DFT results

Task: estimate the DFT (PBEsol) result for the (001) surface of Mo4AlS8 (space group I-4m2) (9.7 Å film).
Answer: specific surface energy 0.52 J m⁻²

Task: estimate the DFT (PBEsol) result for the (010) surface of Hf2WIrO8 (space group Cmm2) (10.2 Å film).
Answer: specific surface energy 0.78 J m⁻²

Q: What does r2SCAN+D3(BJ)-ATM give for a (100)-oriented surface of HfTi4MoN6 (space group C2/m) (film thickness 13.6 Å)?
A: The specific surface energy is 2.92 J m⁻².

Q: What does DFT (r2SCAN) give for a (11-20)-oriented surface of MnFe2Ni (space group P3m1) (film thickness 3.7 Å) (remark: doubtful: the cells may differ in a second way, such as a distortion that only some of them made, so their differences needn't come from the stated change)?
A: The specific surface energy is 1.87 J m⁻².

Task: estimate the AM05 result for a (110)-oriented surface of Ba2Hf3O8 (space group C2/m) (film thickness 11.4 Å) (remark: doubtful: it includes the strain energy of another functional's geometry).
Answer: specific surface energy 0.88 J m⁻²

Q: What does PET-OMat-S (machine-learned potential) give for a (100)-oriented surface of CoAlGe (space group P4/nmm) (film thickness 9.7 Å)?
A: The specific surface energy is 1.30 J m⁻².

Q: What does DFT (PBEsol) give for a (100)-oriented surface of Mg4Sn3 (space group Immm) (film thickness 6.5 Å)?
A: The specific surface energy is 0.67 J m⁻².

Q: What does WC give for a (001)-oriented surface of PdAgF4 (space group P2_1/c) (film thickness 8.4 Å) (remark: doubtful: it includes the strain energy of another functional's geometry)?
A: The specific surface energy is 0.43 J m⁻².

Q: What does r2SCAN+rVV10 give for the (110) surface of Li2ZnGeO4 (space group Pmn21) (8.2 Å film)?
A: The specific surface energy is 0.97 J m⁻².

Task: estimate the BEEF-vdW result for a (100)-oriented surface of Ir3Rh (space group I4/mmm) (film thickness 5.7 Å) (remark: doubtful: it includes the strain energy of another functional's geometry).
Answer: specific surface energy 2.76 J m⁻²

Q: What does r2SCAN+SOC give for a (110)-oriented surface of LaYPt2 (space group Amm2) (film thickness 10.2 Å)?
A: The specific surface energy is 1.03 J m⁻².

Q: What does MACE-MPA-0 (machine-learned potential) give for a (11-20)-oriented surface of ordered Hf0.5Ti0.5VN2 (space group R3m) (film thickness 6.0 Å)?
A: The specific surface energy is 1.97 J m⁻².

Q: What does DFT (LDA) give for a (11-20)-oriented surface of ordered Cd0.4Zn0.6S0.2Te0.8 (space group R3m) (film thickness 4.3 Å) (remark: doubtful: it includes the strain energy of another functional's geometry)?
A: The specific surface energy is 0.25 J m⁻².

Q: What does EAM (force field) give for the (110) surface of TaAu2Cu (space group P4/mmm) (8.2 Å film)?
A: The specific surface energy is 1.17 J m⁻².

Q: What does SOGGA give for a (10-10)-oriented surface of Hf6GaP2 (space group P-62m) (film thickness 6.2 Å) (remark: doubtful: it includes the strain energy of another functional's geometry)?
A: The specific surface energy is 2.17 J m⁻².

Q: What does vdW-DF-cx give for a (110)-oriented surface of L21 ScPd2Al (film thickness 6.7 Å) (remark: doubtful: it includes the strain energy of another functional's geometry)?
A: The specific surface energy is 1.67 J m⁻².

Q: What does hybrid DFT (HSE06) give for the (001) surface of CuPtSb (space group Cmce) (9.7 Å film) (remark: doubtful: it includes the strain energy of another functional's geometry)?
A: The specific surface energy is 1.23 J m⁻².

Q: What does DFT (PBEsol) give for the (11-20) surface of PtPdAgB (space group R3m) (9.2 Å film)?
A: The specific surface energy is 1.57 J m⁻².

Task: estimate the DFT (PBEsol) result for a (001)-oriented surface of LiGaSi2O6 clinopyroxene (space group C2/c) (film thickness 5.0 Å).
Answer: specific surface energy 1.35 J m⁻²

Task: estimate the DFT (PBEsol) result for a (100)-oriented surface of SrTaIr (space group P4/nmm) (film thickness 4.5 Å).
Answer: specific surface energy 1.38 J m⁻²

Q: What does hybrid DFT (HSE06) give for the (10-10) surface of MoPd3 (space group R-3m) (7.9 Å film) (remark: doubtful: it includes the strain energy of another functional's geometry)?
A: The specific surface energy is 1.91 J m⁻².

Task: estimate the optB88-vdW result for the (001) surface of PtCu4 (space group I4/m) (3.7 Å film) (remark: doubtful: it includes the strain energy of another functional's geometry).
Answer: specific surface energy 1.94 J m⁻²

Q: What does HSE12s give for a (110)-oriented surface of LaCoPdSb2 (space group P4/nmm) (film thickness 6.8 Å) (remark: doubtful: it includes the strain energy of another functional's geometry)?
A: The specific surface energy is 1.06 J m⁻².

Q: What does AM05 give for a (111)-oriented surface of Pd2P (space group Fm-3m) (film thickness 16.3 Å) (remark: doubtful: it includes the strain energy of another functional's geometry)?
A: The specific surface energy is 0.90 J m⁻².

Task: estimate the DFT (PBEsol) result for a (100)-oriented surface of InSn3 (space group I4/mmm) (film thickness 4.7 Å).
Answer: specific surface energy 0.40 J m⁻²

Q: What does SevenNet-0 (machine-learned potential) give for the (100) surface of Sr2O5I (space group C2) (4.5 Å film)?
A: The specific surface energy is 0.94 J m⁻².

Q: What does hybrid DFT (HSE06) give for a (001)-oriented surface of LiCrGe2O6 (space group C2/c) (film thickness 10.2 Å)?
A: The specific surface energy is 1.21 J m⁻².

Task: estimate the DFT (r2SCAN) result for a (11-20)-oriented surface of BaMg2Au (space group R3m) (film thickness 9.6 Å).
Answer: specific surface energy 0.63 J m⁻²

Q: What does DFT (LDA) give for a (110)-oriented surface of In2SnSe (space group I-42d) (film thickness 6.7 Å) (remark: doubtful: it includes the strain energy of another functional's geometry)?
A: The specific surface energy is 0.49 J m⁻².

Q: What does hybrid DFT (HSE06) give for a (110)-oriented surface of Nb4Mo3Cr (space group P4/mmm) (film thickness 4.5 Å) (remark: doubtful: it includes the strain energy of another functional's geometry)?
A: The specific surface energy is 2.56 J m⁻².

Q: What does DFT (PBEsol) give for a (001)-oriented surface of Ir2Rh (space group I4/mmm) (film thickness 11.4 Å)?
A: The specific surface energy is 3.43 J m⁻².

Task: estimate the r2SCAN+SOC result for a (110)-oriented surface of Ta5Mo4 (space group I4/mmm) (film thickness 6.8 Å) (remark: doubtful: it includes the strain energy of another functional's geometry).
Answer: specific surface energy 2.87 J m⁻²